DFT results

Li₂PtGa (space group F4̄3m) by PBE → mean density of states in a window of roughly ±0.2 eV centred on EF 0.348 states/eV per atom, average electron speed at the Fermi level 8.515 10⁵ m/s, free-carrier plasma energy averaged over all directions 7.200 eV, bulk resistivity × MFP, directional mean 8.864 10⁻¹⁶ Ω m²
ordered NiS₀.₅Se₀.₅ (space group P6̄m2), under 3 GPa by SCAN → mean density of states in a window of roughly ±0.2 eV centred on EF 0.584 states/eV per atom, average electron speed at the Fermi level 3.887 10⁵ m/s
PtNi₃Al₄ (space group P4/mmm) by optB88-vdW → mean density of states in a window of roughly ±0.2 eV centred on EF 0.400 states/eV per atom
CrTaS₄ (space group P6̄m2) by rSCAN → mean density of states in a window of roughly ±0.2 eV centred on EF 0.401 states/eV per atom
rock salt LaBi by PBEsol → mean density of states in a window of roughly ±0.2 eV centred on EF 0.152 states/eV per atom, average electron speed at the Fermi level 5.244 10⁵ m/s
Fe₄PbSi₃ (space group R3), in the Fe₄GeSi₃ lattice by PBE → mean density of states in a window of roughly ±0.2 eV centred on EF 0.883 states/eV per atom
NbWSe₂Te₂ (space group P3m1), +3% (0001) biaxial strain, out-of-plane dimension fixed by r²SCAN+rVV10 → mean density of states in a window of roughly ±0.2 eV centred on EF 0.540 states/eV per atom
Li2TaNbSe6 (space group P4/m), at 6 GPa by PBE → mean density of states in a window of roughly ±0.2 eV centred on EF 0.258 states/eV per atom